Calculated properties

[PBE] orthorhombic Sn₂CN₄ (space group Aea2, #41) (remark: doubtful: it includes the strain energy of another functional's geometry): heat of formation = 0.45 eV atom⁻¹
[PBE+D3(BJ)] t-Se, +1.2% biaxial strain in the (11-20) plane: a-axis lattice constant = 4.084 angstrom, c lattice constant = 5.198 angstrom, density ρ = 5.303 g/cm3, mean nearest-neighbour distance = 2.446 angstrom, minimum first-shell distance around Se = 2.444 angstrom, largest Se–ligand distance in the first coordination shell = 2.450 angstrom [measured: unstrained Se (hexagonal (metallic), P3121): density = 4.79 g/cm³; unstrained Se (hexagonal, P3121): a = 4.366, c = 4.959 Å (298 K)]
[GW (G₀W₀@PBE)] tetragonal BaTiO₃ (space group P4mm, #99), +0.5% uniaxial strain along [100]: calculated direct band gap = 3.668 eV [measured: unstrained BaTiO3 (tetragonal, P4mm): smallest direct gap = 3.13 eV (single crystal, 298 K, from k^2 extrapolation, optical absorption edge)]
[PBEsol] α-LiFeO2-type LiInO₂, +3.6% biaxial strain in the (100) plane: average volume per atom = 11.4 Å³ per atom
[r2SCAN] Ta3NbP4 (space group P3m1): density ρ = 8.020 g/cm3, mean nearest-neighbour distance = 2.406 angstrom, a-axis lattice constant = 3.467 angstrom, c lattice constant = 15.11 angstrom, mean P-site bond distance (CN = 4) = 2.421 angstrom
[LDA] rock-salt InN (space group Fm-3m): polycrystalline longitudinal elastic wave velocity v_l = 6.239 km/s, shear sound speed (polycrystalline) = 3.568 km/s, Debye temperature (elastic) = 509.9 K [measured: InN (wurtzite, P63mc): Debye temperature = 660 K (calorimetric, calorimetry)]
[MACE-MPA-0 (machine-learned potential)] hexagonal NaNbO₂ (space group P6₃/mmc, #194): heat of formation = -2.25 eV atom⁻¹
[PBE] cubic perovskite PbTiO₃: lowest ω_opt(Γ) (< 0 if imaginary) = -189.1 cm^-1
[PBE] orthorhombic ordered AlSb₀.₇₅As₀.₂₅ (space group Amm2, #38): calculated direct band gap = 0.422 eV
[PBEsol] cubic TiNbCo₄ (space group F4̄3m, #216): average volume per atom = 12.0 Å³ per atom
[PBE] MgZn3O4 (space group P3m1), -0.5% biaxial strain in the (0001) plane: elastic strain energy = 0.441 meV/atom, average in-plane stress (tensile positive) = -1.031 GPa
[PBE+D3(BJ)] monoclinic ordered SnS₁.₂₅Se₀.₇₅ (space group Cm, #8), Cm order with 33% unlike pairs: a-axis lattice constant = 24.41 angstrom, lattice parameter b = 3.734 angstrom, c lattice constant = 6.461 angstrom, density ρ = 5.100 g/cm3, mean nearest-neighbour distance = 2.624 angstrom, β (conventional cell) = 105.3 deg
[SevenNet-0 (machine-learned potential)] Zr6CoZn (space group Pm-3): lowest ω_opt(Γ) (< 0 if imaginary) = -92.17 cm^-1
[PBE+D3] tetragonal Ge₂SiN₄ (space group I4̄2d, #122), +1.5% uniaxial strain along [100]: calculated direct band gap = 2.380 eV
[PBEsol] orthorhombic SrPbTi₂O₆ (space group Pmm2, #25) (remark: doubtful): m_e* = 0.67 m_e
[PBEsol] monoclinic GeSiN₂O (space group Cc, #9), +0.5% biaxial strain in the (001) plane: average volume per atom = 13.0 Å³ per atom